Simulation summary

Within r²SCAN+rVV10, fcc Ag(110) deposited on orthorhombic LiB3O5(100) is found to have a shortest distance across of 2.40 Å and an interface dipole of 0.704 eV.
Within HSE06+SOC, the InAs/AlxGa1−xSb (x = 0.6875) heterojunction, strained to InAs (110) is found to have an electron barrier from the first layer into the second of 1.36 eV, a hole barrier from the first layer into the second of -0.387 eV, a calculated first layer's gap of 0.300 eV and a calculated second layer's gap of 1.27 eV.
orthorhombic InGaN2(100) [wurtzite (11-20)] deposited on cubic SrTiO3(110) was studied in r²SCAN+rVV10, where its work of separation equals 1.46 J/m², its shortest distance across equals 1.86 Å and its interface dipole equals 1.26 eV.
bcc Na(110) deposited on fcc Cu(111), lattice match 2 was studied in r²SCAN+rVV10, where its work of separation equals 1.39 J/m², its shortest distance across equals 2.71 Å and its contact potential equals -2.03 eV.
Fm-3m CsF(100) on P41212 SiO2(101), fit 3 was studied in r²SCAN+rVV10, where its shortest distance across equals 1.60 Å and its interface dipole equals -3.48 eV.
Within r2SCAN, HfSb (hafnium antimonide) in P213 is found to have a density of 11.29 g/cm³, an energy above competing phases of 12 meV/atom, a cohesive energy of 5.07 eV/atom and a states at Fermi level of 0.40 per eV per atom.
body-centered tetragonal In(101) deposited on hexagonal Ru2B3(10-10) was studied in r²SCAN+rVV10, where its work of separation equals 2.31 J/m², its shortest distance across equals 2.44 Å and its contact potential equals -1.11 eV.
Within r²SCAN+rVV10, Pnma TiSi(110) on F-43m LuNiSb(110) (remark: this method failed a lab check: work of separation) is found to have a work of separation of 2.29 J/m².
Within r²SCAN+rVV10, cubic RuAl(110) deposited on fcc Cu(110) is found to have a work of separation of 3.49 J/m², a shortest distance across of 2.39 Å and a contact potential of 0.317 eV.
PtTeS on Mo0.5W0.5Se2 was studied in r²SCAN+rVV10 (remark: unreliable, as it has next to no gap), where its binding energy equals 16.5 meV/Å², its spacing equals 3.34 Å and its interface dipole equals 0.239 eV.
Within r²SCAN+rVV10 with HSE06 band edges, the tetragonal Cu2ZnSnSe4(001)/cubic BaSnO3(100) heterointerface, lattice match 2 is found to have a valence offset (film less substrate) of 2.11 eV and a conduction offset (film less substrate) of 0.294 eV.
the rhombohedral MgPSe3(0001)/cubic Cs2TeBr6(111) heterointerface was studied in r²SCAN+rVV10 with HSE06 band edges, where its valence offset (film less substrate) equals -0.422 eV and its conduction offset (film less substrate) equals 0.143 eV.